Q: What does DFT-HSE06 give for Eu₂Mg₃H₁₀ (C2/m, monoclinic)?
A: The calculated band gap Eg is 2.2 eV.

Task: estimate the DFT-r2SCAN result for Ag₂CuSbS₄ (I-42m, tetragonal).
Answer: DOS(EF) 0.004 per eV per atom

Q: What does DFT-r2SCAN give for La2Ag2GeSi (P3m1)?
A: The V/N is 24 Å³ per atom.

Q: What does r2SCAN+rVV10 give for C₁₈H₂₀CuN₄O₆ (P-1, triclinic)?
A: The bulk elastic modulus is 14 GPa.